Simulation summary

| crystal | symmetry | case | method | result |
|---|---|---|---|---|
| FrMn2O18P6 | C2/m | - | r2SCAN+U | magnitude of the spin contribution to the manganese magnetic moment in the presence of SOC 3.85 μ_B |
| F2I2SrYb | P4mm | - | r2SCAN+rVV10 | volume 25.1 A^3/atom |
| Ru2Sb2TaV | Pm | - | r2SCAN with spin–orbit coupling | valence-band spin splitting Δv 0.00 meV; coefficient α of the SOC-induced valence-band spin splitting 0.15 eV Å; CB spin splitting 0.00 meV |
| Au2Ca2GaMg3 | Cm | - | r2SCAN meta-GGA | bulk modulus 50 GPa |
| NiO12P3V2 | P-1 | - | r2SCAN+U | volume magnetization μ0M 0.16 T |
| Ba2V2F11 | P32 | - | r2SCAN+U | energy above hull (E_hull) 105 meV/atom; density ρ 3.65 g/cc |
| hexagonal GdSi2 | - | - | r2SCAN meta-GGA | bulk modulus 89 GPa |
| CaPt2Sn4 | Pnma | - | r2SCAN meta-GGA | N_3d(EF) of Ca in states/(eV·Ca atom) 0.22; N_5d(EF) of Pt in states/(eV·Pt atom) 0.31; N_5s(EF) of Sn in states/(eV·Sn atom) 0.16; N_5p(EF) of Sn in states/(eV·Sn atom) 0.31 |
| Ag3F6I2Ir | C2/m | - | r2SCAN meta-GGA | magnitude of the spin contribution to the iridium magnetic moment in the presence of SOC 0.60 μ_B |
| MnTe3Zn2 | P3m1 | - | r2SCAN+rVV10 | principal EFG component Vzz at the Mn site -0.39 ×10²¹ V/m²; asymmetry parameter η of the Mn EFG tensor 0.08; modulus of the manganese nuclear quadrupole coupling e²Qq/h 3.14 MHz; highest pure quadrupole resonance frequency of manganese 0.941 MHz |
| BiMn4Sb3 | Pmm2 | 121Sb Mössbauer effect | r2SCAN meta-GGA | average isomer shift relative to InSb -0.07 mm/s |
| GdIn2Ni | Cmcm | - | r2SCAN meta-GGA | number of electrons in occupied 5s states per In atom 1.1; In 5s-band center vs. EF (occupied states) -6.07 eV; number of electrons in occupied 5p states per In atom 2.3; In 5p-band center vs. EF (occupied states) -2.90 eV |
| BiGa4 | Imma | - | r2SCAN meta-GGA | principal EFG component Vzz at the Bi site -10.9 ×10²¹ V/m²; asymmetry parameter η of the Bi EFG tensor 0.48; modulus of the bismuth nuclear quadrupole coupling e²Qq/h 111 MHz; highest pure quadrupole resonance frequency of bismuth 18.2 MHz |
| CaIn4MgS8 | R3m | - | r2SCAN meta-GGA | bulk modulus 67 GPa |
| SrIrSb | C2/m | - | r2SCAN+rVV10 | modulus of the antimony nuclear quadrupole coupling e²Qq/h 307 MHz; highest pure quadrupole resonance frequency of antimony 90.8 MHz |
| Zn2In | P63/mmc | - | r2SCAN meta-GGA | reflectance at 450 nm 88 %; reflectance at 550 nm 86 %; reflectance at 633 nm 87 %; reflectance at 650 nm 87 % |
| DyRb3Sc2Te6 | C2/m | - | r2SCAN+rVV10 | electron m* (∥ b) 0.54 mₑ; effective electron mass at 2° to the a direction 0.55 mₑ; electron effective mass at 2° from c* 1.0 mₑ |
| K4P2O6·4H2O | Cc | - | r2SCAN meta-GGA | number of electrons in occupied 2p states per O atom 5.1; occupied O 2p band centre relative to the VBM -3.14 eV |
| Br8Li6Mn | Fm-3m | - | r2SCAN+U shifted to the HSE06 gap | long-wavelength index of refraction 1.82; ion-clamped dielectric constant 3.31; refractive index n (λ = 589 nm) 1.85; Abbe number 38; optical absorption edge at 1 μm⁻¹ (direct transitions only) 5.72 eV; calculated onset energy in excess of the band gap Eg 0.72 eV |
| MgO6OsRh | P4_2nm | - | r2SCAN meta-GGA | effective mass of conduction electrons within the a–b plane 0.66 mₑ |
| BaGePRh2 | I4mm | - | r2SCAN meta-GGA | G-modulus 47.0 GPa; E 119 GPa; Poisson's ratio 0.27; density ρ 7.12 g/cc; inverse volume compressibility 80.8 GPa; A^U 0.84 |
| H8P4Si | P2_1/c | - | r2SCAN+rVV10 | mean Bader atomic volume of silicon 9.3 Å³; mean Bader atomic volume of phosphorus 25.0 Å³; mean Bader atomic volume of hydrogen 10.0 Å³ |
| Ga2Ge4Ir4Sr | I-42m | - | r2SCAN shifted to the HSE06 gap | long-wavelength index of refraction 4.40; ion-clamped dielectric constant 19.3; refractive index n (λ = 589 nm) 4.45; birefringence in the long-wavelength limit 0.293; 589 nm birefringence 0.205; optical absorption edge at 1 μm⁻¹ (direct transitions only) 0.77 eV |
| Ga2Pd2Sm | I4/mmm | - | r2SCAN meta-GGA | dNN(Pd–Ga) 2.51 angstrom; dNN(Sm–Ga) 3.24 angstrom |
| O8V3Zn2 | R-3m | - | HSE06 hybrid DFT | calculated smallest direct band-gap energy Eg,dir 2.75 eV |
| full-Heusler AlFe2Ta | - | - | r2SCAN meta-GGA | dNN(Fe–Al) 2.54 angstrom; dNN(Fe–Ta) 2.54 angstrom |
| CrTc5Ti4 | P4/mmm | - | r2SCAN meta-GGA | total magnetic moment per atom 0.00 Bohr magnetons per atom |
| Ga3GeSr | I4mm | - | r2SCAN meta-GGA | (ρλ)_max (worst transport axis) 65.1 ×10⁻¹⁶ Ω m² |
| CsH6N2Te | C2/c | - | r2SCAN+rVV10 | DOS(EF) (with SOC) 0.013 per eV per atom |
| Zn3MnO4 | Pmn21 | - | r2SCAN+U | effective density of states for holes at room temperature 4.5e+19 cm^-3; energy separation to the next valence band of the same spin 0.00 eV; energy offset to the valence-band maximum of the other spin channel 1.16 eV |
| BaF8Hg2Zn | P2/m | - | r2SCAN meta-GGA | r²SCAN bandgap excluding SOC 2.23 eV |
| GeO | Pmn2_1 | - | r2SCAN with spin–orbit coupling | valence-band spin splitting Δv 3 meV; CB spin splitting 26 meV |